Computed values

r2SCAN+rVV10 gives ThCs2Br6 [No. 225] a number of electrons in occupied 5p states per Cs atom of 6.0, an occupied Cs 5p band centre relative to the VBM of -6.56 eV, a number of electrons in occupied 6d states per Th atom of 2.2, a number of electrons in occupied 5f states per Th atom of 0.7, an occupied Th 5f band centre relative to the VBM of -0.66 eV and a number of electrons in occupied 4p states per Br atom of 5.4.
r2SCAN+U predicts that Fr2PuI6 [Fm-3m] has a mean Fr Bader volume of 47.9 Å3, a mean Pu Bader volume of 20.9 Å3 and a mean I Bader volume of 53.6 Å3.